Simulation summary

DD-PBE0 on HSE06 geometries predicts that a nearest-neighbor Si_Ga–O_i pair in monoclinic InGaZnO4 (P2/m, No. 10) (Ga/Zn order: rows, net charge: 0, spin: 1/2, symmetry: ~C1) (remark: this charge is never the stable one) has a net unpaired spin on all gallium atoms combined of 0.00 electrons, a net unpaired spin on all indium atoms combined of 0.00 electrons, a net unpaired spin on all oxygen atoms combined of 1.01 electrons, a net unpaired spin on all silicon atoms combined of -0.01 electrons and a net unpaired spin on all zinc atoms combined of 0.01 electrons.